Rb2CuAuBr6 in I4/mmm by r2SCAN+rVV10 => effective mass of electrons in the (001) plane 0.19 m_e
NiCo(PO4)2 in P21/m by r2SCAN+U => rigidity modulus 56.3 GPa, Young's modulus E 133 GPa, Poisson ratio 0.18, crystal density 3.95 g/cm3, incompressibility K 69.7 GPa, universal anisotropy index A^U 0.42
Rh4Ir5 in I4/mmm by r2SCAN => number of 4d electrons per rhodium atom in filled states 8.1, normalized first moment of the occupied Rh 4d projected density of states about E_F -3.29 eV, number of 5d electrons per iridium atom in filled states 7.8, normalized first moment of the occupied Ir 5d projected density of states about E_F -3.91 eV
CaPtPb in Pnma by r2SCAN => mean net atomic charge of Ca from Bader analysis 1.42 e, mean net atomic charge of Pt from Bader analysis -1.43 e, mean net atomic charge of Pb from Bader analysis 0.01 e
BaAg5In7 in Imm2 by r2SCAN => minimum Ag–In interatomic distance 2.88 Å, nearest-neighbour spacing d(Ag–Ag) 2.91 Å, nearest-neighbour spacing d(In–In) 3.00 Å, minimum Ba–In interatomic distance 3.48 Å
Hf2NbN3 in C2/m by r2SCAN => imaginary dielectric function ε_2 (interband only) at 0.5 eV 41, imaginary dielectric function ε_2 (interband only) at 0.75 eV 24, imaginary dielectric function ε_2 (interband only) at 1 eV 47, imaginary dielectric function ε_2 (interband only) at 1.25 eV 49, imaginary dielectric function ε_2 (interband only) at 1.5 eV 29, imaginary dielectric function ε_2 (interband only) at 2 eV 11
MnPt7Sb2 in I4/mmm by r2SCAN => Fermi-level DOS including spin-orbit effects 0.44 per eV per atom
CsAgPS3 in C2/m by r2SCAN+rVV10 => electron effective mass along b 0.27 m_e, electron effective mass m_e* at 5° from c 0.41 m_e, electron effective mass m* along a direction tilted 5° from the reciprocal axis a* 4.5 m_e
Ag2HP3O9 in P-1 by r2SCAN => DOS effective mass m_d* of the conduction band 0.64 m_e, N_C (300 K) 1.3e+19 per cm³, energy difference between the first and second conduction bands 2.43 eV, hole effective mass 21 m_e, density of states effective mass of holes 13 m_e, N_V (300 K) 1.2e+21 per cm³
Co3Ir2 in R-3m by r2SCAN => DOS(E_F) 1.00 per eV per atom
KScCl4 in Pbcn by HSE06 => calculated minimum direct band gap 5.56 eV, calculated band gap with SOC 5.54 eV
Sr2RhAu3Sn4 in P-4m2 by r2SCAN => small-sphere absorption in water over the 400–700 nm range 24 μm²/μm³, small-sphere absorption in water over the 700–1350 nm range 5.3 μm²/μm³